Calculated properties

rev-vdW-DF2 predicts that the reaction Ir(chd)* + O* → Ir* + cyclo[CH(O)CHCH2CH2CHCH]* on Ir(111) (chd: 1,3-cyclohexadiene) (remark: the saddle is only one stage's, and another may be higher; a much lower path may exist; DFT didn't follow the whole path) has a Ir-C distance in the transition state (breaking bond) of 2.08 Å, a C-O distance in the transition state (forming bond) of 2.00 Å, a magnitude of the transition state's imaginary frequency (rigid slab) of 396 cm-1, a net Bader charge on the adsorbate in the transition state of -0.75 e and a zero-point correction to the forward barrier of -0.08 eV. rev-vdW-DF2 gives the reaction Ir(cod)* → Ir* + cod* on Al/Ir-terminated IrAl(110) (cod: 1,5-cyclooctadiene) (remark: a much lower path may exist; DFT didn't follow the whole path) a Ir-C distance in the transition state (breaking bond) of 2.94 Å, a magnitude of the transition state's imaginary frequency (rigid slab) of 63 cm-1, a net Bader charge on the adsorbate in the transition state of -1.22 e and a zero-point correction to the forward barrier of -0.09 eV. rev-vdW-DF2 predicts that the reaction Ir(acac)(CO)* → Ir(CO)* + acac* on Si-terminated IrSi(011) (axes b < a < c) (acac: acetylacetonate) (remark: the barrier may be far too high, as the path may not begin at the reactant's lowest pose) has a Ir-C distance in the transition state (breaking bond) of 2.76 Å, a magnitude of the transition state's imaginary frequency (rigid slab) of 150 cm-1, a net Bader charge on the adsorbate in the transition state of -1.57 e and a zero-point correction to the forward barrier of -0.07 eV.